Calculations on a hydrogen–boron defect pair (H(i)–B(N)) in hexagonal boron nitride (at the measured lattice, charge 0, spin 1/2, about Cs symmetry, nucleus: B with 2 N at 1.43 to 1.44 Å and 1 B at 1.59 Å, 1.59 Å from the atom with the most spin, mean of 2 alike) with HSE06 (remark: in a test radical the isotropic part was over 25% off the all-electron value) yield a smallest-magnitude principal value of the ¹¹B hyperfine tensor of -7.85 MHz, a principal ¹¹B hyperfine coupling constant with the second-largest absolute value of -17.8 MHz, a largest-magnitude principal value of the ¹¹B hyperfine tensor of -20.0 MHz and a core contribution to A_iso(¹¹B) of -0.49 MHz.